Simulation summary

At the DD-r2SCAN level, technetium incorporated on the hafnium sublattice in monoclinic hafnium oxide (spin magnetic moments of 2 and 1 μB in charge states -1 and -2, respectively) (remark: the host also self-traps holes; such values missed their lab check) shows a spectral width of the emission at T = 0 K (h⁺ capture, initial q = -2) of 0.54 eV.